Simulation summary

When an O atom (neighbours Zn at 1.91 Å (which has 5 O), Zn at 1.94 Å (4 O), In at 2.15 Å (4 O); 2.87 Å from the defect) at an O vacancy (charge +1; the missing O was bonded to 3 In; nearest metals In at 1.5 Å, In at 1.9 Å, In at 3.4 Å, Zn at 3.5 Å and In at 3.5 Å) in a-InZnO (In:Zn = 2:1) is calculated with LAK on r2SCAN geometries (remark: a learned potential made the glass; it may ionize in a larger cell; this form is never the stable one in HSE06), the s-orbital spin population in the atom's PAW sphere is 0.005 electrons and the p-projected spin density integrated over the atomic PAW sphere is 0.059 electrons.
We ran r2SCAN on an O atom (neighbours Ga at 1.78 Å (which has 2 O), Zn at 1.94 Å (4 O), Zn at 1.96 Å (4 O); 2.9 Å from the defect) at an O vacancy holding one H (charge 0; as H on metal; the missing O was bonded to 2 Ga and 1 Zn; nearest metals Ga at 1.7 Å, Ga at 1.8 Å, Zn at 3.1 Å, Zn at 3.4 Å and In at 3.8 Å) in amorphous InGaZnO₄ with a low mass density of 5.24 g cm⁻³ (remark: a learned potential made the glass; this form is never the stable one in HSE06) and found that its s-orbital spin population in the atom's PAW sphere is 0.003 electrons and its p-projected spin density integrated over the atomic PAW sphere is 0.069 electrons.
We ran r2SCAN on an H atom (no metal; nearest O at 2.12 and 2.59 Å) with the most spin in its sphere at interstitial H (charge 0; as unbonded H; nearest metals Ga at 2.2 Å, Ga at 2.9 Å, Ga at 3.0 Å, Ga at 3.1 Å and Ga at 3.1 Å) in amorphous In-Ga oxide (In:Ga = 1:5) (remark: a learned potential made the glass; this form is never the stable one in HSE06) and found that its s-orbital spin population in the atom's PAW sphere is 0.325 electrons.
When an H atom (neighbours In at 1.85 Å (which has 4 O), In at 1.94 Å (4 O); nearest O at 2.70 and 2.71 Å) at an O vacancy holding one H (charge 0; as H on metal; the missing O was bonded to 3 In; nearest metals In at 1.9 Å, In at 2.1 Å, Ga at 3.2 Å, In at 3.3 Å and In at 3.5 Å) in a-InGaO (In:Ga = 1:1) is calculated with LAK on r2SCAN geometries (remark: a learned potential made the glass; it may ionize in a larger cell; this form is never the stable one in HSE06), the s-orbital spin population in the atom's PAW sphere is 0.002 electrons.
We ran HSE06 on r2SCAN geometries on a Ga atom (neighbours O at 1.86, 1.87 and 1.93 Å; nearest metal Ga at 3.04 Å; 1.7 Å from the defect) with the most spin in its sphere at an O vacancy (charge +1; the missing O was bonded to 1 In and 2 Ga; nearest metals Ga at 1.7 Å, In at 2.1 Å, Ga at 2.6 Å, Ga at 2.6 Å and Ga at 3.4 Å) in amorphous In-Ga-Zn oxide (In:Ga:Zn = 2:3:1) (remark: a learned potential made the glass; this form is never the stable one in HSE06) and found that its s-orbital spin population in the atom's PAW sphere is 0.133 electrons, its p-projected spin density integrated over the atomic PAW sphere is 0.110 electrons and its d-projected spin population within the atomic PAW sphere is 0.009 electrons.
We ran r2SCAN on a Ga atom (neighbours O at 1.83, 1.85 and 1.95 Å; nearest metal Ga at 3.02 Å; 1.55 Å from the defect) with the most spin in its sphere at an O vacancy (charge +1; the missing O was bonded to 3 Ga and 1 Zn; nearest metals Ga at 1.6 Å, Zn at 2.2 Å, Ga at 2.5 Å, Ga at 2.5 Å and Ga at 3.2 Å) in amorphous Ga-Zn oxide (Ga:Zn = 5:1) (remark: a learned potential made the glass; this form is never the stable one in HSE06) and found that its s-orbital spin population in the atom's PAW sphere is 0.171 electrons, its p-projected spin density integrated over the atomic PAW sphere is 0.126 electrons and its d-projected spin population within the atomic PAW sphere is 0.001 electrons.
When a Ga atom (neighbours O at 1.82, 1.83, 1.91 and 2.21 Å; nearest metal Zn at 3.02 Å; 1.85 Å from the defect) at an O vacancy (charge +1; the missing O was bonded to 1 Ga and 2 Zn; nearest metals Zn at 1.8 Å, Ga at 1.8 Å, Ga at 2.8 Å, Zn at 2.9 Å and Zn at 3.4 Å) in amorphous mixed oxide of indium, gallium and zinc in the atomic proportions 1:3:6 is calculated with LAK on r2SCAN geometries (remark: a learned potential made the glass; it may ionize in a larger cell; this form is never the stable one in HSE06), the s-orbital spin population in the atom's PAW sphere is 0.042 electrons, the p-projected spin density integrated over the atomic PAW sphere is 0.048 electrons and the d-projected spin population within the atomic PAW sphere is 0.007 electrons.
We ran LAK on r2SCAN geometries on an In atom (neighbours O at 2.06, 2.15, 2.19, 2.19, 2.33 and 2.60 Å; nearest metal Ga at 3.02 Å; 4.52 Å from the defect) at an O vacancy (charge +1; the missing O was bonded to 3 In and 1 Ga; nearest metals Ga at 1.8 Å, In at 2.4 Å, In at 2.4 Å, In at 2.5 Å and Ga at 3.6 Å) in amorphous mixed oxide of indium, gallium and zinc in the atomic proportions 2:1:2 (remark: a learned potential made the glass; this form is never the stable one in HSE06) and found that its s-orbital spin population in the atom's PAW sphere is 0.003 electrons, its p-projected spin density integrated over the atomic PAW sphere is 0.000 electrons and its d-projected spin population within the atomic PAW sphere is 0.000 electrons.
When a Ga atom (neighbours O at 1.85, 1.87 and 1.87 Å; nearest metal Ga at 2.66 Å; 1.19 Å from the defect) with the most spin in its sphere at an O vacancy holding one H (charge 0; as H on metal; the missing O was bonded to 3 Ga; nearest metals Ga at 1.2 Å, Ga at 1.8 Å, Ga at 2.5 Å, Ga at 3.1 Å and Ga at 3.2 Å) in Ga₂O₃ in the amorphous phase is calculated with HSE06 on r2SCAN geometries (remark: a learned potential made the glass; this form is never the stable one in HSE06), the s-orbital spin population in the atom's PAW sphere is 0.121 electrons, the p-projected spin density integrated over the atomic PAW sphere is 0.129 electrons and the d-projected spin population within the atomic PAW sphere is 0.011 electrons.
We ran HSE06 on r2SCAN geometries on an O atom (neighbours Ga at 1.82 Å (which has 3 O), In at 2.12 Å (5 O), In at 2.24 Å (6 O); 2.9 Å from the defect) at an O vacancy (charge +1; the missing O was bonded to 1 In and 2 Ga; nearest metals Ga at 1.8 Å, Ga at 2.1 Å, In at 2.6 Å, Ga at 3.3 Å and Zn at 3.6 Å) in amorphous mixed oxide of indium, gallium and zinc in the atomic proportions 3:2:1 (remark: a learned potential made the glass; it may ionize in a larger cell; this form is never the stable one in HSE06) and found that its s-orbital spin population in the atom's PAW sphere is 0.007 electrons and its p-projected spin density integrated over the atomic PAW sphere is 0.056 electrons.
When an O atom (neighbours Ga at 1.86 Å (which has 4 O), Zn at 1.92 Å (4 O), Zn at 2.15 Å (4 O), Zn at 2.27 Å (4 O); 2.61 Å from the defect) at an O vacancy (charge +1; the missing O was bonded to 4 Zn; nearest metals Zn at 1.7 Å, Zn at 2.1 Å, Zn at 2.1 Å, Zn at 2.6 Å and Zn at 3.2 Å) in a-GaZnO (Ga:Zn = 1:2) is calculated with LAK on r2SCAN geometries (remark: a learned potential made the glass; this form is never the stable one in HSE06), the s-orbital spin population in the atom's PAW sphere is 0.010 electrons and the p-projected spin density integrated over the atomic PAW sphere is 0.037 electrons.
When a Zn atom (neighbours O at 1.91, 1.98, 2.29 and 2.30 Å; H at 1.78 Å; nearest metal Ga at 2.87 Å; 1.78 Å from the defect) at an O vacancy holding one H (charge 0; as H on metal; the missing O was bonded to 1 Ga and 2 Zn; nearest metals Ga at 1.8 Å, Zn at 1.9 Å, Zn at 2.1 Å, Zn at 3.2 Å and Zn at 3.2 Å) in amorphous mixed oxide of indium, gallium and zinc in the atomic proportions 1:1:4 is calculated with HSE06 on r2SCAN geometries (remark: a learned potential made the glass; this form is never the stable one in HSE06), the s-orbital spin population in the atom's PAW sphere is 0.004 electrons, the p-projected spin density integrated over the atomic PAW sphere is 0.007 electrons and the d-projected spin population within the atomic PAW sphere is 0.004 electrons.
When a Ga atom (neighbours O at 1.80, 1.84, 1.84 and 1.88 Å; nearest metal Ga at 2.95 Å; 2.62 Å from the defect) at interstitial H (charge 0; as H on metal; nearest metals Ga at 2.1 Å, Ga at 2.5 Å, In at 2.5 Å, Ga at 2.6 Å and Ga at 3.1 Å) in amorphous In-Ga oxide (In:Ga = 1:2) is calculated with HSE06 on r2SCAN geometries (remark: a learned potential made the glass; this form is never the stable one in HSE06), the s-orbital spin population in the atom's PAW sphere is -0.001 electrons, the p-projected spin density integrated over the atomic PAW sphere is -0.002 electrons and the d-projected spin population within the atomic PAW sphere is -0.001 electrons.
When an O atom (neighbours Zn at 1.94 Å (which has 4 O), In at 2.07 Å (5 O), Zn at 2.07 Å (5 O), In at 2.12 Å (5 O); 2.98 Å from the defect) at an O vacancy (charge +1; the missing O was bonded to 1 In and 2 Zn; nearest metals In at 2.0 Å, Zn at 2.0 Å, Zn at 2.5 Å, In at 3.4 Å and In at 3.4 Å) in amorphous mixed oxide of indium, gallium and zinc in the atomic proportions 1:3:2 is calculated with r2SCAN (remark: a learned potential made the glass; this form is never the stable one in HSE06), the s-orbital spin population in the atom's PAW sphere is 0.006 electrons and the p-projected spin density integrated over the atomic PAW sphere is 0.052 electrons.
We ran HSE06 on r2SCAN geometries on an O atom (neighbours Ga at 1.79 Å (which has 4 O), Ga at 1.85 Å (3 O), Zn at 1.95 Å (4 O); 2.83 Å from the defect) at an O vacancy holding one H (charge 0; as H on metal; the missing O was bonded to 2 Ga and 1 Zn; nearest metals Ga at 1.8 Å, Ga at 2.1 Å, Zn at 2.4 Å, Ga at 3.6 Å and Ga at 3.6 Å) in a-GaZnO (Ga:Zn = 2:1) (remark: a learned potential made the glass; it may ionize in a larger cell; this form is never the stable one in HSE06) and found that its s-orbital spin population in the atom's PAW sphere is 0.008 electrons and its p-projected spin density integrated over the atomic PAW sphere is 0.038 electrons.
We ran r2SCAN on an O atom (neighbours Ga at 1.85 Å (which has 3 O), Zn at 1.99 Å (4 O), In at 2.22 Å (6 O); 2.9 Å from the defect) at an O vacancy holding one H (charge 0; as H on metal; the missing O was bonded to 3 In and 1 Ga; nearest metals Zn at 1.7 Å, Ga at 1.8 Å, In at 2.5 Å, Zn at 2.9 Å and Zn at 3.5 Å) in amorphous mixed oxide of indium, gallium and zinc in the atomic proportions 3:1:2 (remark: a learned potential made the glass; this form is never the stable one in HSE06) and found that its s-orbital spin population in the atom's PAW sphere is 0.006 electrons and its p-projected spin density integrated over the atomic PAW sphere is 0.052 electrons.
We ran LAK on r2SCAN geometries on an H atom (neighbours Zn at 1.59 Å (which has 3 O), Zn at 1.70 Å (3 O); nearest O at 2.48 and 2.75 Å) at an O vacancy holding one H (charge 0; as H on metal; the missing O was bonded to 3 In and 1 Zn; nearest metals Zn at 1.9 Å, In at 2.5 Å, Zn at 2.6 Å, In at 2.6 Å and In at 2.8 Å) in amorphous In-Ga-Zn oxide (In:Ga:Zn = 5:1:6) (remark: a learned potential made the glass; the structure isn't a minimum in HSE06; it may ionize in a larger cell; this form is never the stable one in HSE06) and found that its s-orbital spin population in the atom's PAW sphere is 0.003 electrons.
When an O atom (neighbours In at 2.05 Å (which has 4 O), Zn at 2.10 Å (4 O), Zn at 2.11 Å (4 O), In at 2.19 Å (5 O); 2.87 Å from the defect) at an O vacancy (charge +1; the missing O was bonded to 4 In; nearest metals In at 2.1 Å, In at 2.3 Å, In at 2.4 Å, In at 2.4 Å and Zn at 3.3 Å) in a-InZnO (In:Zn = 1:1) is calculated with HSE06 on r2SCAN geometries (remark: a learned potential made the glass; it may ionize in a larger cell; this form is never the stable one in HSE06), the s-orbital spin population in the atom's PAW sphere is 0.004 electrons and the p-projected spin density integrated over the atomic PAW sphere is 0.030 electrons.
We ran r2SCAN on an H atom (neighbours Zn at 1.76 Å (which has 4 O), Zn at 1.77 Å (5 O); nearest O at 2.29 and 2.39 Å) with the most spin in its sphere at an O vacancy holding two H (charge +1; as two H on metals; the missing O was bonded to 2 In and 2 Zn; nearest metals Zn at 1.9 Å, In at 2.1 Å, In at 2.3 Å, Zn at 3.0 Å and Zn at 3.4 Å) in a-InZnO (In:Zn = 1:2) (remark: a learned potential made the glass; this form is never the stable one in HSE06) and found that its s-orbital spin population in the atom's PAW sphere is 0.197 electrons.
We ran r2SCAN on an In atom (neighbours O at 2.09, 2.11, 2.16, 2.20 and 2.21 Å; nearest metal In at 3.03 Å; 6.34 Å from the defect) at an O vacancy holding one H (charge 0; as H on metal; the missing O was bonded to 2 Ga and 1 Zn; nearest metals In at 1.9 Å, Zn at 2.2 Å, Ga at 2.7 Å, In at 3.0 Å and Ga at 3.1 Å) in amorphous In-Ga-Zn oxide (In:Ga:Zn = 1:1:2) (remark: a learned potential made the glass; it may ionize in a larger cell; this form is never the stable one in HSE06) and found that its s-orbital spin population in the atom's PAW sphere is 0.002 electrons, its p-projected spin density integrated over the atomic PAW sphere is 0.000 electrons and its d-projected spin population within the atomic PAW sphere is 0.000 electrons.
When an In atom (neighbours O at 2.05, 2.09, 2.13, 2.31 and 2.45 Å; nearest metal Zn at 2.96 Å; 5.03 Å from the defect) at an O vacancy (charge +1; the missing O was bonded to 2 In and 2 Zn; nearest metals In at 1.8 Å, Zn at 2.3 Å, In at 2.6 Å, Zn at 3.2 Å and Zn at 3.3 Å) in a-InZnO (In:Zn = 1:3) is calculated with HSE06 on r2SCAN geometries (remark: a learned potential made the glass; it may ionize in a larger cell; this form is never the stable one in HSE06), the s-orbital spin population in the atom's PAW sphere is 0.002 electrons, the p-projected spin density integrated over the atomic PAW sphere is 0.001 electrons and the d-projected spin population within the atomic PAW sphere is 0.001 electrons.
When an O atom (neighbours In at 2.17 Å (which has 5 O), In at 2.21 Å (5 O), In at 2.21 Å (5 O), In at 2.25 Å (6 O); 2.99 Å from the defect) at an O vacancy (charge +1; the missing O was bonded to 1 In, 1 Ga and 1 Zn; nearest metals Zn at 1.7 Å, Ga at 2.0 Å, In at 2.2 Å, Ga at 2.8 Å and Zn at 3.5 Å) in amorphous mixed oxide of indium, gallium and zinc in the atomic proportions 2:1:1 is calculated with LAK on r2SCAN geometries (remark: a learned potential made the glass; it may ionize in a larger cell; this form is never the stable one in HSE06), the s-orbital spin population in the atom's PAW sphere is 0.004 electrons and the p-projected spin density integrated over the atomic PAW sphere is 0.041 electrons.
We ran LAK on r2SCAN geometries on an H atom (neighbours Zn at 1.77 Å (which has 3 O), Zn at 1.87 Å (4 O); nearest O at 2.51 and 2.60 Å) with the most spin in its sphere at interstitial H (charge 0; as H on metal; nearest metals Zn at 1.8 Å, Zn at 1.9 Å, Zn at 3.0 Å, Ga at 3.2 Å and Zn at 3.3 Å) in a-GaZnO (Ga:Zn = 1:1) (remark: a learned potential made the glass; the structure isn't a minimum in HSE06; this form is never the stable one in HSE06) and found that its s-orbital spin population in the atom's PAW sphere is 0.187 electrons.
We ran LAK on r2SCAN geometries on an O atom (neighbours Ga at 1.88 Å (which has 4 O), Ga at 1.92 Å (5 O), Zn at 2.21 Å (5 O), In at 2.31 Å (5 O); 2.72 Å from the defect) at an O vacancy holding two H (charge +1; as H2; the missing O was bonded to 2 In, 1 Ga and 1 Zn; nearest metals Zn at 2.3 Å, In at 2.3 Å, In at 2.5 Å, Ga at 2.5 Å and In at 3.3 Å) in amorphous mixed oxide of indium, gallium and zinc in the atomic proportions 1:2:1 (remark: a learned potential made the glass; this form is never the stable one in HSE06) and found that its s-orbital spin population in the atom's PAW sphere is 0.007 electrons and its p-projected spin density integrated over the atomic PAW sphere is 0.047 electrons.